Task: estimate the r²SCAN+rVV10 result for the (110) surface of Na8Cd (I4/mmm).
Answer: surface energy 0.26 J/m^2

Task: estimate the r²SCAN+rVV10 result for ordered SiTe0.875Se0.125 (R3m, No. 160).
Answer: net magnetization 0.00 Bohr magnetons per atom

Q: What does r²SCAN+DMFT at 600 K with a fixed double counting give for Mn3Ru (P4/mmm, No. 123)?
A: The relative change in resistivity for a tenfold reduction in the assumed scattering rate is 4 %, the DMFT power factor in the paramagnetic state at 600 K is 0.0 μW/(cm K²) and the κel (DMFT, PM phase, T = 600 K) is 14.4 W m⁻¹ K⁻¹.

Q: What does r²SCANh give for Li3Zn2SbO6 (C2/m, No. 12)?
A: The computed E_gap is 4.41 eV.

Task: estimate the DFT-r2SCAN result for dicalcium manganate (I4/mmm, No. 139).
Answer: net magnetization 0.00 Bohr magnetons per atom

Task: estimate the DFT-r2SCAN result for Zn2Al2S5 (P2_1, No. 4).
Answer: BTE-calculated LTC along the a axis at 300 K using r2SCAN 8.44 W m⁻¹ K⁻¹, lattice thermal conductivity along the b axis at 300 K (BTE, r2SCAN) 10.48 W m⁻¹ K⁻¹, phonon thermal conductivity along the c axis at 300 K from r2SCAN Boltzmann transport calculations 7.63 W m⁻¹ K⁻¹, phonon mean free path at which the normalized cumulative κL reaches 0.5 (BTE with r2SCAN, T = 300 K) 204.6 nm, direction-averaged phonon thermal conductivity of the isotopically pure crystal at 300 K from the Boltzmann transport equation with r2SCAN 8.99 W m⁻¹ K⁻¹ and proportion of heat-carrying phonon scattering due to four-phonon interactions in an r2SCAN BTE calculation at 300 K 6.9 %

Task: estimate the DFT-HSE06 result for CuIn3P2S2 (P-4m2, No. 115).
Answer: computed minimum vertical gap between the valence and conduction bands 1.02 eV

Task: estimate the r²SCAN+rVV10 result for cubic perovskite BaNbO3 (100) (Pm-3m, No. 221).
Answer: WF 1.96 eV